Q: What does RPBE//r2SCAN+rVV10 give for the Au(100) surface carrying 5.9 adsorbed fluorine atoms per nm², with no termination before adsorption (1.34 nm² cell) (remark: r2SCAN+rVV10 missed its lab check on level shifts)?
A: The electronic work function is 6.77 eV and the Δφ vs. the unmodified surface is 1.92 eV.

Q: What does DD-r2SCAN give for the P–Sn complex (P<sub>Si</sub>–Sn<sub>Si</sub>) in low quartz (SiO<sub>2</sub>) (net spin 1 μB at charge 0 and 0 μB at charge -1, in a metastable form at charge -1) (remark: such values missed their lab check)?
A: The full width at half maximum of the emission band at 0 K for electron capture at charge 0 is 0.63 eV and the PL band width W(0 K) for hole capture by the -1 state is 0.61 eV.

Q: What does HSE06 (relaxed in HSE06) give for F occupying the oxygen site in amorphous 1:3:2 In-Ga-Zn oxide (at an O site originally bonded to Ga at 1.87 Å, Ga at 1.87 Å, Ga at 1.88 Å) (remark: a learned potential made the glass; not checked against measurements; one site in one model)?
A: The Fermi level, counted upwards from the conduction band minimum, at which the ion takes two electrons and parts into a neutral O vacancy and a distant ion (charge +1) is 0.39 eV.

Q: What does LDA on r2SCAN+rVV10 geometries give for a (001)-oriented SrRuO<sub>3</sub>/P4mm-PbTiO<sub>3</sub>/SrRuO<sub>3</sub> heterostructure with SrO-terminated electrodes under short-circuit boundary conditions (17 cation planes thick, ending in TiO2, cubic perovskite SrRuO3 strained to fit the film, abrupt single-domain model, with Nb in place of all the outermost cations at its top interface, polarized away from the top interface) (remark: not checked against measurements; sensitive to the k-mesh; carriers spilled into the film in r2SCAN+rVV10, so barriers and fields reflect a pinned band edge, not the interface; electrons in the film probably pin an interface's barrier; sensitive to spin in the reference capacitor; a band edge is near the Fermi level in r2SCAN+rVV10, so carriers may spill into the film in the reference capacitor)?
A: The change in electron barrier height at the top interface relative to the stoichiometric interface is -0.90 eV.

Task: estimate the PBEsol ΔSCF on r2SCAN+rVV10 geometries result for an N atom (bonded to 2 C and Hf, and to Hf of the surface; one of 2 alike) of intact adsorbed Hf(NMe2)4 on a-HfO<sub>2</sub> with F coverage of 6.7 nm⁻² (coverage 0.84 per nm²) (remark: not checked against measurements; one small patch, and a learned potential made the glass; the surface is metastable, as it has a lower form).
Answer: N 1s BE shift from N attached to 2 C and one Hf in TDMAHf vapor 1.10 eV

Task: estimate the rev-vdW-DF2 with spin-orbit coupling result for a GaS monolayer on a polar CuGaP<sub>2</sub>Se<sub>6</sub> monolayer (√3×√3 on 1×1 cells, rotated by 30°, the polar layer strained to fit, the polar layer's dipole away from GaS, which lies on its side without the Cu) (remark: not checked against measurements).
Answer: valence band edge with respect to the vacuum above, at Γ of the supercell's folded zone -5.604 eV, layer 1 contribution to the VBM (layers counted from the bottom) 100 %, layer 2 contribution to the VBM (layers counted from the bottom) 0.00 %, conduction band minimum at the supercell Γ point relative to the vacuum level above -4.815 eV, layer-resolved CBM weight (layer 1, numbered bottom to top) 93 % and layer-resolved CBM weight (layer 2, numbered bottom to top) 7 %

Q: What does HSE06 ΔSCF on r2SCAN geometries give for a metal with a share of the trapped electrons at an O vacancy (charge 0) in amorphous oxide with a metal composition of In:Ga:Zn = 1:3:6 (remark: not checked against measurements; a learned potential made the glass; some sites may ionize in a larger cell; some sites include a lasting rearrangement of the glass)?
A: The Ga 2p BE shift vs. the defect-free film's Ga mean (average of 31 Ga sites) is -0.36 eV, the Ga 2p XPS binding-energy shift from the element's average in the defect-free film (lowest of 31 sites occupied by Ga) is -0.98 eV, the shift in Ga 2p core-electron binding energy (ΔCEBE) from the Ga average of the film without defects, maximum of 31 gallium sites is 0.78 eV, the dispersion (1 s.d.) of gallium 2p core-level shifts among the 31 such sites occupied by gallium is 0.37 eV, the Zn 2p BE shift vs. the defect-free film's Zn mean (average of 24 Zn sites) is 0.00 eV and the Zn 2p XPS binding-energy shift from the element's average in the defect-free film (lowest of 24 sites occupied by Zn) is -0.72 eV.

Task: estimate the HSE06 result for Nb substituting for Ge in rutile GeO<sub>2</sub> (net spin 0 μB at charge +1 and 1 μB at charge 0) (remark: such barriers missed their lab check, and real ones can be far lower).
Answer: classical thermal barrier for electron capture from the 1D configuration-coordinate model, starting charge state +1 0.00 eV, Marcus barrier for conduction-band electron capture by the +1 charge state 0.00 eV, classical h⁺ capture barrier (CCD curve crossing, q<sub>initial</sub> = 0) 1.36 eV and Marcus barrier for hole capture in charge state 0 1.32 eV

Task: estimate the r2SCAN molecular dynamics result for the recoil ejection of MoF from the surface of one-layer MoS<sub>2</sub> with 2.9 S atoms per nm² replaced by F (kick along the outward normal to the group MoF as a whole with ligands that it shared with its neighbours, which has 5 Mo-S and 1 F-Mo bonds to the surface and whose Mo lies 1.53 Å below the highest atom, 1.40 nm² cell at 0 K, one trajectory after a recoil of 14.24 eV).
Answer: z(117.69 fs) − z(0) for MoF 3.55 Å, z(142.1 fs) − z(0) for MoF 4.06 Å, z(168.25 fs) − z(0) for MoF 4.51 Å, z(204.14 fs) − z(0) for MoF 5.01 Å and z(249.91 fs) − z(0) for MoF 5.52 Å

Q: What does optB88-vdW//rev-vdW-DF2 give for Si<sub>2</sub>H<sub>6</sub>* dissociation to 2 SiH<sub>3</sub>* on the Si termination of NiSi<sub>2</sub>(111), precovered with 15.6 Ni per nm² (1.15 nm² cell) (remark: the same calculation in rev-vdW-DF2 missed its lab check on clean surfaces' barriers; the surface itself rearranges; an adsorbate has partly split)?
A: The activation energy from the adsorbed reactant is 0.44 eV.

Task: estimate the r2SCAN result for an O atom (bonded to 4 Zn; 3.66 Å from the defect) at an O vacancy holding one H (charge +1; as H on metal; the missing O was bonded to 1 Ga and 3 Zn; nearest metals Ga at 1.7 Å, Zn at 2.2 Å, Zn at 2.3 Å, Zn at 2.6 Å and Zn at 3.4 Å) in amorphous GaZnO_x (Ga/Zn = 1/2) (remark: not checked against measurements; a learned potential made the glass; without the cell's charged background, about 0.2 eV higher per unit of positive charge; with the core hole its sign may differ).
Answer: O 1s BE shift (initial state only) vs. mean O BE of the defect-free film 0.21 eV and O 1s binding energy shift in the initial-state approximation, relative to the same atom without the defect 0.30 eV

Task: estimate the transition-state theory on RPBE with PBEsol's prefactor result for Rh/Rh(111), single adatom at an A-type step with alternating Rh and Bi edge atoms (remark: the same calculation in r2SCAN+rVV10 missed its lab check on barriers; the adatom is metastable, as it's lower once it enters or rearranges the surface; the added element's arrangement is assumed; the prefactor is assumed, and may be tenfold off; only a scale, as the barrier is under 3 kT).
Answer: k<sub>terrace</sub> per path for hopping (T = 250 °C) 2.8e+11 s⁻¹ and k<sub>terrace</sub> per path for hopping (T = 400 °C) 5e+11 s⁻¹

Task: estimate the result of a mean-field microkinetic model on rev-vdW-DF2 (worse than guessing on published processes) for thermal ALD of Ru on Ru(10-11) from RuCp2, then O3 (doses: 10 Pa for 2 s then 100 Pa for 10 s, with 5 s purges) (remark: this model missed its lab check; the model has no sink for the precursor's carbon, so any that stays limits growth; saturation is unsure, as dense layers rebuild the surface; no growth of Ru, with solid RuO2 favoured; that may be false, as this functional puts deposition too far uphill).
Answer: net growth per cycle (GPC) of Ru at 100 °C 0.00 atoms/nm²

Q: What does RPBE on r2SCAN geometries give for a recoil event initiated on the nitrogen sublattice of BN (space group F-43m) (bonded to 4 B, 184-atom cell at 0 K, kicked about 3° off [110], 33° from pointing at a bonded neighbour, on a line that passes 0.1 Å from the N atom 2.5 Å ahead, one trajectory after a recoil of 29.7 eV) (remark: not checked against measurements)?
A: The trajectory's peak potential energy above that of the defect-free crystal is 23.36 eV.

Task: estimate the optB88-vdW on rev-vdW-DF2 geometries result for an ordered monolayer of the carboxylic acid C7H6O2 (R-COOH → RCOO* + ½ H2, R = phenyl) on bare Ta(110) (5.21 molecules per nm², 2 per cell) (remark: this kind of calculation missed its lab check; such changes were mostly too negative; noisy by about 0.05 eV; a carboxylate has bent over, and binds through its carbon too).
Answer: coating-induced work function change -1.21 eV

Task: estimate the r2SCAN on HSE06 geometries result for the Ca–Si complex (Ca<sub>Ga</sub>–Si<sub>Ga</sub>) in wurtzite GaN (space group P6<sub>3</sub>mc) (charge +1, spin 1/2, about C1 symmetry, nucleus: N with 3 Ga at 1.96 to 1.98 Å and 1 Ca at 2.26 Å, with the most spin) (remark: in a test radical the isotropic part was over 25% off the all-electron value).
Answer: isotropic hyperfine parameter A<sub>iso</sub> of ¹⁴N 43.8 MHz and axial part b of the ¹⁴N hyperfine interaction (A∥ = a<sub>iso</sub> + 2b) 30.9 MHz

Q: What does PBEsol ΔSCF on r2SCAN+rVV10 geometries give for a C atom (in C4H10Ga; bonded to 2 H, C and Ga; one of 2 alike) of reacted GaEt3 (split into C4H10Ga (on Ge) and C2H5 (on Si)) on bare Si<sub>0.5</sub>Ge<sub>0.5</sub>(100) slab with surface dimers buckled in a p(2 × 2) pattern (coverage 0.82 per nm²) (remark: its lab check passed, but had no case like this; one random arrangement of the alloy; other products may be lower)?
A: The C 1s core-level binding energy (CLBE, from the surface's pre-adsorption vacuum level, aligned to one measured peak) is 288.82 eV.

Q: What does r2SCAN+rVV10 give for sphalerite-type ZnO with S on 4.17% of the anion positions (stress-free, Zn48O46S2 cell)?
A: The cell volume per cation is 23.88 Å³.

Q: What does PBEsol ΔSCF on HSE06 geometries give for an O atom (bonded to 3 Si at 1.71 to 1.87 Å; 2.3 Å from the defect's centre; 0.5 Å into the 4H-SiC from the interface) at a Si vacancy (charge +1; spin moment 1 μB; 2.2 Å into the 4H-SiC from the interface) in a stack of SiO<sub>2</sub>/4H-SiC(11-20) (remark: atoms' shifts narrowly missed their lab check; one small model of the interface; includes a wider rearrangement of the stack; atoms move off their sites)?
A: The initial-state contribution to the O 1s core-level shift relative to the same atom without the defect is 2.25 eV and the screening part of the defect-induced O 1s core-level shift (same atom, with vs. without the defect) is -0.39 eV.

Q: What does PBEsol on r2SCAN+rVV10 geometries give for a polar o-phase (Pca21) Hf<sub>0.5</sub>Zr<sub>0.5</sub>O<sub>2</sub> (001) film with 6 layers of metal ions and vacuum on both sides (polar axis c, Hf and Zr in alternate planes, 1×2 cell, with 2 × (OH⁻ added on the positive face and H⁺ added on the negative face), doped with 1 Y for Hf and 1 interstitial H per 53 Å² cell, dopants in the outermost cation layer at the polarization's negative face) (remark: the same calculation in r2SCAN+rVV10 missed its lab check)?
A: The Y segregation energy relative to the slab centre (negative if favourable) is -1.453 eV per Y.

Task: estimate the transition-state theory with Eckart tunneling on ωB97M-V//ωB97X-D3(BJ) result for the silyl-transfer reaction Mo(CH<sub>2</sub>CHCH<sub>2</sub>)<sub>4</sub> + SiH<sub>4</sub> → Mo(CH<sub>2</sub>CHCH<sub>2</sub>)<sub>3</sub>(SiH<sub>3</sub>) + CH<sub>3</sub>CHCH<sub>2</sub> in the gas phase (remark: not checked against measurements; part of the path wasn't followed, so the barrier may be higher).
Answer: common logarithm of the limiting high-pressure reaction probability per collision at 100 °C -18.3, common logarithm of the limiting high-pressure reaction probability per collision at 200 °C -15.2, common logarithm of the limiting high-pressure reaction probability per collision at 300 °C -13.1 and common logarithm of the limiting high-pressure reaction probability per collision at 400 °C -11.6

Q: What does HSE06 ΔSCF on r2SCAN geometries give for a Ga atom (neighbours O at 1.79, 1.87, 1.87 and 1.94 Å; nearest metal Ga at 3.05 Å) in amorphous oxide with a metal composition of In:Ga:Zn = 5:1:3 (defect-free, quenched sample 5) (remark: not checked against measurements; a learned potential made the glass)?
A: The Ga 2p binding energy relative to the average for gallium in the defect-free film is 0.14 eV.

Q: What does HSE06 give for the Ca–vacancy complex (Ca<sub>Al</sub>–V<sub>Al</sub>) in alpha-Al<sub>2</sub>O<sub>3</sub> (charge -3, spin 1/2, about C1 symmetry, nucleus: Al with 6 O at 1.82 to 1.97 Å, 3.86 Å from the atom with the most spin) (remark: the isotropic part lacks core polarization)?
A: The smallest-magnitude principal value of the ²⁷Al hyperfine tensor is 11.2 MHz, the intermediate-magnitude principal value of the ²⁷Al hyperfine tensor is 11.3 MHz and the principal ²⁷Al hyperfine coupling of largest magnitude is 22.8 MHz.

Task: estimate the harmonic transition-state theory on RPBE//rev-vdW-DF2 result for the reaction Zr(CH3)2Cp2* → Zr(CH2)(CH3)Cp2* + H* on Al-terminated D023-ZrAl3(110) (remark: the barrier may be too low, as DFT didn't follow the whole path).
Answer: log₁₀(k_−1/s⁻¹), reverse step, per site with θ = 1 for each reacting adsorbate, T = 300 °C -0.1 and base-10 logarithm of the reactive sticking coefficient at 300 °C -16.4

Q: What does r2SCAN give for an O atom (bonded to 2 Ga and 1 Zn; 2.86 Å from the defect) at an O vacancy holding two H (charge 0; as two H on metals; the missing O was bonded to 3 Ga; nearest metals Ga at 1.8 Å, Ga at 2.1 Å, Ga at 2.2 Å, Zn at 3.4 Å and Ga at 3.5 Å) in amorphous GaZnO_x (Ga/Zn = 2/1) (remark: such values missed their lab check; a learned potential made the glass)?
A: The ¹⁷O quadrupole coupling constant (C_Q) is 5.76 MHz and the quadrupolar asymmetry parameter η<sub>Q</sub> is 0.81.

Task: estimate the PW6B95-D3(BJ)//ωB97X-D3(BJ) result for the reactant complex of the gas-phase reaction Ru(C2H5)Cp(CO)2 + Si(OH)2(OSiH3)2 → Ru(OSi(OH)(OSiH3)2)Cp(CO)2 + C2H6 (singlet; second reactant: a molecular model of a geminal silanol; surface modeled: silica) (remark: not checked against measurements).
Answer: enthalpy relative to the separated reactants at 298 K -28.8 kJ mol⁻¹

Q: What does HSE06 at r2SCAN's lattice give for the In–Na complex (In<sub>Zn</sub>–Na<sub>Zn</sub>) in B4 ZnO (charge 0, Cs symmetry)?
A: The mean separation of the defect's sodium atom from 4 neighbouring oxygen atoms is 2.172 Å.

Q: What does r2SCAN+rVV10 on rev-vdW-DF2 geometries give for an ordered monolayer of the carboxylic acid C7H5F9O2 (R-COOH → RCOO* + ½ H2, R = 1H,1H,2H,2H-perfluorohexyl) on pristine Ir(111) (remark: not checked against measurements; a thicker slab probably binds a little more strongly; a small difference, which magnifies errors)?
A: The incremental reaction energy per added molecule (2.24 → 2.62 nm⁻², negative if exothermic) is -1.6 eV and the incremental reaction energy per added molecule (2.62 → 3.14 nm⁻², negative if exothermic) is -1.7 eV.

Task: estimate the optB88-vdW//rev-vdW-DF2 result for cyclo[C(CH<sub>2</sub>CH<sub>3</sub>)(SiCl<sub>3</sub>)CHCHCHCH]* → cyclo[C(CH<sub>2</sub>CH<sub>3</sub>)(SiCl<sub>2</sub>)CHCHCHCH]* + Cl* on the Ni/Si-terminated NiSi(010) surface (axes b < a < c) (remark: the same calculation in rev-vdW-DF2 missed its lab check).
Answer: activation energy from the adsorbed reactant 1.36 eV and transition-state level on the energy profile, with the gas-phase reactant as zero -0.75 eV

Task: estimate the harmonic transition-state theory on RPBE//rev-vdW-DF2 result for bromine loss from adsorbed TiBr<sub>4</sub> (TiBr<sub>4</sub>* → TiBr<sub>3</sub>* + Br*) on the Si-terminated C54-TiSi<sub>2</sub>(111) slab carrying 3.7 preadsorbed N(CH<sub>3</sub>)<sub>2</sub>/nm² (1.36 nm² cell) (remark: an adsorbed state may be short-lived; the surface itself rearranges; the layer rearranges into a higher form than its reference, and a lower one may exist; the barrier may be far too high, as the top wasn't joined to the reactant; no saddle, as the path falls straight to the products; may be too fast, as any rise to the separated fragments isn't counted).
Answer: lg(k<sub>fwd</sub>/s⁻¹) at 200 °C -17.6, lg(k<sub>fwd</sub>/s⁻¹) at 300 °C -12.5 and lg(k<sub>fwd</sub>/s⁻¹) at 400 °C -8.9

Q: What does HSE06 give for Ni substituting for Zr in monoclinic ZrO<sub>2</sub> (space group P2<sub>1</sub>/c) (net spin 2 μB at charge -2 and 1 μB at charge -3) (remark: from an extrapolated curve; such values missed their lab check)?
A: The reorganization energy in charge state -3, from the optimized geometry of charge state -2 is 1.50 eV.

Task: estimate the PBEsol on r2SCAN+rVV10 geometries result for a (110)-stacked superlattice of perovskite-structured BaTiO<sub>3</sub> and BaSnO<sub>3</sub> (2 and 2 cation planes in turn, stress-free, space group Pma2, pseudocubic axes a ≤ b) (remark: this method missed its lab check).
Answer: high-frequency dielectric constant along a 5.37, b-axis optical permittivity 5.37 and optical permittivity ε<sub>∞</sub> along c 5.05